According to LDA, TiFeO3 (No. 161) (+2.25% biaxial (0001) strain at constant perpendicular cell length) (remark: doubtful) has a DOS within ~0.2 eV of EF of 0.456 states/eV per atom and a spin polarization near EF of -100 %.
At the PBEsol level, WTeS6 (No. 123) shows a DOS within ~0.2 eV of EF of 0.703 states/eV per atom.
According to MACE-MPA-0 (machine-learned potential), Ti6ZnAlC2 (P4/mmm) (remark: without LO-TO splitting) has a highest phonon wavenumber at q = 0 (without LO–TO splitting) of 579 cm^-1.
At the EAM (force field) level, Fe2Pt3Pd3 (No. 99) shows a G_VRH of 70.43 GPa, a Young's modulus E in the Hill approximation of 191.8 GPa, a C11 of 291.1 GPa, a C12 of 202.7 GPa, a C13 of 200.3 GPa and a C33 of 287.5 GPa.